First-principles data

rhombohedral Cd5HgSSe5 (R3, No. 146) by PBEsol -> average electron effective mass 0.04 m_0
Ga4Te3Se (P3m1) by HSE06+D3(BJ) -> calculated smallest direct gap 0.982 eV
BaYCuSe3 (Cmcm), -3% biaxial strain in the (001) plane, other dimensions held by DD-r²SCANH+SOC -> calculated band gap 1.85 eV
orthorhombic ordered InTe0.5S0.5 (Pmn2_1, No. 31) by HSE06 (remark: doubtful: the k-points may have missed a band edge, or a crossing of bands) -> calculated band gap 1.32 eV